According to DFT (r2SCAN), an interstitial Ni atom (Ni_i) in C in Fd-3m, #227 (charge +1, 1 unpaired electron) (remark: rough, as its electronic state depends on the k-points; rough, as an atom is too loosely held to be harmonic) has a minimum principal value of the onsite force-constant tensor Φ_ii of the nickel atom of 18.7 eV/Å², an intermediate principal on-site spring constant k_mid of nickel of 36.6 eV/Å² and an on-site spring constant k_max of nickel in the direction of greatest stiffness of 59.3 eV/Å².